Simulation summary

* low-density a-InGaZnO4 (ρ = 5.53 g/cm³), In atom (neighbours O at 2.04, 2.15, 2.22 and 2.35 Å; H at 1.72 Å; nearest metal Ga at 3.29 Å; 1.72 Å from the defect) at interstitial H (charge -1; as H on metal; nearest metals In at 1.7 Å, Zn at 2.7 Å, In at 2.7 Å, Zn at 3.9 Å and Ga at 3.9 Å): HSE06 ΔSCF on r2SCAN geometries (remark: not checked against measurements; a learned potential made the glass; usually not the lowest form at this charge; includes a lasting rearrangement of the glass; without the cell's charged background, about 0.2 eV higher per unit of positive charge) core-level In 3d binding-energy shift (relative to its element's mean in the defect-free film) -0.01 eV